When Mo on Hf's site in monoclinic HfO2 (space group P21/c) (charge -1, spin 3/2, about C1 symmetry, nucleus: Hf with 7 O at 2.05 to 2.26 Å, 3.38 Å from the atom with the most spin) is calculated with HSE06 hybrid DFT (remark: hardly checked against measurements for such a metal; the isotropic part lacks core polarization), the A_iso(¹⁷⁷Hf) is 4.11 MHz and the axial hyperfine constant b of hafnium-177 with A∥ = a + 2b is -0.13 MHz.

We ran HSE06 hybrid DFT on the Al_Si defect in tetragonal HfSiO4 (space group No. 141) (charge 0, spin 1/2, about Cs symmetry, nucleus: Hf with 8 O at 2.05 to 2.29 Å, 2.2 Å from the atom with the most spin) (remark: a lower, rearranged state exists; the isotropic part lacks core polarization) and found that its A_iso(¹⁷⁷Hf) is -14.3 MHz and its axial hyperfine constant b of hafnium-177 with A∥ = a + 2b is -0.83 MHz.

When a vacancy of O next to a vacancy of O in HfZrO4 (space group Pc) (polar orthorhombic phase, Hf and Zr in alternate (001) planes, charge +1, spin 1/2, on the O site with 1 Hf and 2 Zr at a mean 2.11 Å and the O site with 2 Hf and 2 Zr at a mean 2.19 Å, about C1 symmetry, nucleus: Hf with 6 O at 2.03 to 2.24 Å, 3.91 Å from the atom with the most spin) is calculated with r2SCAN on HSE06 geometries (remark: the isotropic part lacks core polarization), the A_iso(¹⁷⁷Hf) is 88.4 MHz and the axial hyperfine constant b of hafnium-177 with A∥ = a + 2b is 7.07 MHz.